{"compound": "Ta5AlGe2", "space_group": "I4/mcm", "method": "DFT (r2SCAN)", "n(Ge 4p) per atom summed over filled states": 2.9, "centroid of the occupied Ge 4p PDOS (E_F = 0) [eV]": -4.33}